{"formula": "Al8 Co1 Ru7", "sg": "Cmmm, No. 65", "case": "neutral aluminum vacancy (VAl) (next to 8 Ru), 32-atom cell", "xc": "DFT-r2SCAN", "density of states within about 0.4 eV of the Fermi energy [states/eV per atom]": 0.809}
{"formula": "ordered Sn0.5Ge0.5", "sg": "P-4m2, No. 115", "case": "antimony on the germanium site (SbGe) (next to 2 Ge and 2 Sn), 1 in 16", "xc": "r2SCAN+rVV10+SOC", "density of states within about 0.4 eV of the Fermi energy [states/eV per atom]": 0.142}
{"formula": "purple plague (AuAl2)", "sg": "Fm-3m, No. 225", "case": "silver on the aluminum site (AgAl), 1 in 32", "xc": "r2SCAN+SOC", "remark": "doubtful", "density of states within about 0.4 eV of the Fermi energy [states/eV per atom]": 0.313}
{"formula": "Bi1 Te1 Y2", "sg": "R-3m, No. 166", "case": "neutral tellurium vacancy (VTe), 28-atom cell", "xc": "DFT-PBEsol", "density of states within about 0.4 eV of the Fermi energy [states/eV per atom]": 0.432}
{"formula": "Sr2AuAl", "sg": "R3m", "case": "neutral Al-on-Au antisite, 52-atom cell", "xc": "DFT (LDA)", "density of states within about 0.4 eV of the Fermi energy [states/eV per atom]": 0.767}
{"formula": "Ca5Mg4Al", "sg": "P4/mmm", "case": "neutral Ca-on-Al antisite, 40-atom cell", "xc": "DFT-HSE06", "density of states within about 0.4 eV of the Fermi energy [states/eV per atom]": 0.621}
{"formula": "Ag3 In1", "sg": "I4/mmm, No. 139", "case": "gallium on the indium site (GaIn), 20% Ga", "xc": "HSEsol", "remark": "doubtful: the k-mesh, or the interpolation on it, may be too coarse", "density of states within about 0.4 eV of the Fermi energy [states/eV per atom]": 0.241}
{"formula": "Co1 Pd1", "sg": "P-6m2, No. 187", "case": "nickel on the palladium site (NiPd) (site 1 of 2), 25% Ni", "xc": "WC", "density of states within about 0.4 eV of the Fermi energy [states/eV per atom]": 1.095, "spin polarization ratio near the Fermi energy [%]": -60.25, "total magnetization of the cell [Bohr magnetons]": 8.596, "maximum site-projected spin moment [Bohr magnetons]": 1.897}
{"formula": "YRu4As6P6", "sg": "R-3", "xc": "vdW-DF3-opt2", "density of states within about 0.4 eV of the Fermi energy [states/eV per atom]": 0.270}
{"formula": "2H-niobium disulfide", "sg": "P63/mmc, No. 194", "case": "palladium on the niobium site (PdNb), 1 in 8", "xc": "SCAN", "remark": "doubtful: the cells may differ in a second way, such as a distortion that only some of them made, so their differences needn't come from the stated change", "density of states within about 0.4 eV of the Fermi energy [states/eV per atom]": 0.458}
{"formula": "Au4 Hf1 Mn1", "sg": "P4/mmm, No. 123", "case": "scandium on the hafnium site (ScHf), 1 in 4", "xc": "DFT-r2SCAN", "density of states within about 0.4 eV of the Fermi energy [states/eV per atom]": 0.337, "spin polarization ratio near the Fermi energy [%]": 15.33, "total magnetization of the cell [Bohr magnetons]": 16.62, "maximum site-projected spin moment [Bohr magnetons]": 4.315}
{"formula": "Ca2 Ni4 P3 Zn1", "sg": "P-4m2, No. 115", "case": "neutral interstitial carbon atom (C_i), 30-atom cell", "xc": "DFT-HSE06", "density of states within about 0.4 eV of the Fermi energy [states/eV per atom]": 0.318}
{"formula": "211 MAX phase vanadium aluminum carbide", "case": "bismuth on the vanadium site (Bi_V), 1 in 16", "xc": "OFR2", "density of states within about 0.4 eV of the Fermi energy [states/eV per atom]": 0.607}
{"formula": "CsCl-type cobalt monosilicide", "sg": "Pm-3m, No. 221", "case": "titanium on the cobalt site (TiCo), 12.5% Ti", "xc": "DFT (LDA)", "density of states within about 0.4 eV of the Fermi energy [states/eV per atom]": 0.760, "spin polarization ratio near the Fermi energy [%]": -14.00, "total magnetization of the cell [Bohr magnetons]": 2.183, "maximum site-projected spin moment [Bohr magnetons]": 0.330}
{"formula": "Hf2 N8 Ti5 Zr1", "sg": "R3m, No. 160", "case": "chromium on the titanium site (CrTi) (site 4 of 5), 20% Cr", "xc": "DFT-PBEsol", "density of states within about 0.4 eV of the Fermi energy [states/eV per atom]": 0.365, "spin polarization ratio near the Fermi energy [%]": -5.05, "total magnetization of the cell [Bohr magnetons]": 1.784, "maximum site-projected spin moment [Bohr magnetons]": 1.842}
{"formula": "Ag6 Al1 Mg5", "sg": "C2/m, No. 12", "case": "neutral magnesium vacancy (VMg) (site 1 of 3), 24-atom cell", "xc": "MVS", "density of states within about 0.4 eV of the Fermi energy [states/eV per atom]": 0.261}